NbCl5 on unpassivated RuAl(110), not dissociated, surface concentration 1.00E14 cm-2 by rev-vdW-DF2 (remark: at best metastable, as a reacted form is lower in r2SCAN+rVV10) -> shortest bond length between an Nb atom of the adsorbate and an Al atom of the surface 2.63 Å